First-principles data

Q: What does r2SCAN give for CaSn2N2 (P-3m1)?
A: The electron effective mass is 0.87 m_e.

Task: estimate the r2SCAN result for Pt2TlBi3 (Pm).
Answer: density 12.68 g/cm³, energy above competing phases 29 meV/atom, cohesive energy 3.59 eV/atom and states at Fermi level 0.50 per eV per atom

Task: estimate the r2SCAN result for K2 Si1 Te3 (P1̄).
Answer: volume 38.6 Å³/atom

Task: estimate the r2SCAN result for CaCuZnSi2 (I-4m2).
Answer: magnetic moment 0.00 μB/atom

Task: estimate the r2SCAN result for Rb2 Si1 Te4 Zn1 (I4̄2m).
Answer: formation energy -0.75 eV/atom

Q: What does r2SCAN+rVV10 give for Au1 P1 Si1 (P6₃mc) (remark: without LO-TO splitting)?
A: The highest zone-center phonon is 565 cm-1.

Task: estimate the DD-r2SCANH with spin-orbit coupling result for CsAlF₄ (cesium tetrafluoroaluminate) (I4₁/a).
Answer: computed band gap 13.17 eV

Task: estimate the HSE06 result for YHO (yttrium hydride oxide) (Pnma).
Answer: computed least direct gap 4.72 eV

Task: estimate the r2SCAN+D4, from the optical spectrum result for S7 Ta2 Ti3 (P3m1) (wavelength: 633, thickness: 10).
Answer: plasma energy of the free electrons 1.40 eV

Task: estimate the r2SCAN result for ZnSO₄ (zinc sulphate) (I4̄).
Answer: largest longitudinal piezoelectric stress coefficient 0.31 C/m², largest longitudinal piezoelectric strain coefficient 11.7 pC/N, largest longitudinal piezoelectric voltage coefficient 246.2 mV m/N, largest piezoelectric shear coefficient 39.1 pC/N, hydrostatic piezoelectric coefficient 0.0 pC/N and largest coupling of a longitudinal thickness vibration 5.6 %

Q: What does PBEsol give for NaLi2PtH3 (P4/mmm)?
A: The magnetic moment is 0.00 μB/atom.

Task: estimate the HSE06+D3 result for As1 In3 S1 Se2 (Cm).
Answer: magnetic moment 0.00 μB/atom

Q: What does r2SCAN give for Zr2SnN (P63/mmc)?
A: The plasma energy in r2SCAN is 5.40 eV, the resistivity at 300 K of a square wire 8 nm wide in r2SCAN is 24.3 μΩ cm, the phonon-limited resistivity at 77 K by Ziman's formula in r2SCAN is 2.58 μΩ cm, the rise of the phonon-limited resistivity with temperature at 300 K in r2SCAN is 0.40 % per K, the Drude lifetime of the electrons at 300 K in r2SCAN is 8.3 fs and the ratio of the highest to the lowest resistivity by direction in r2SCAN is 3.06.

Task: estimate the r2SCAN result for Li3AlF6 (R-3).
Answer: density 2.84 g/cm³, energy above competing phases 22 meV/atom and cohesive energy 4.81 eV/atom

Q: What does HSE06 give for Cd3 Ga4 Mo1 O12 (Ia3̄)?
A: The computed least direct gap is 2.94 eV.

Q: What does optB86b-vdW give for Bi1 Pb1 Te3 (R3m)?
A: The magnetic moment is 0.00 μB/atom.